Computed values

Calculations on Cu2LaSb2O4Se2 [I4/mmm, #139] with r2SCAN+rVV10 yield an average partial charge on lanthanum by Bader partitioning of 2.15 e, an average partial charge on copper by Bader partitioning of 0.43 e, an average partial charge on antimony by Bader partitioning of 1.86 e, an average partial charge on oxygen by Bader partitioning of -1.33 e and an average partial charge on selenium by Bader partitioning of -0.71 e.

Calculations on AuPt2Mn [I4/mmm, #139] with r²SCAN yield a magnetization M of 0.0 μ_B/atom.

With r2SCAN+U, we obtain for PaFe2PbO8 [I-4m2, #119] a distance between the nearest iron and oxygen atoms of 1.83 Å, a distance between the nearest protactinium and oxygen atoms of 2.16 Å and a distance between the nearest lead and oxygen atoms of 2.17 Å.

Calculations on SmPr2K3O6 [C2/m, #12] with r²SCAN yield an average electron effective mass of 0.71 m_e.